Calculated properties

* gaseous Mo(SiClF2)Cl3: ωB97M-V//ωB97X-D3(BJ) (remark: the singlet is spin-contaminated, so the true gap may be twice this) singlet–triplet energy difference (singlet minus triplet) 37.6 kJ/mol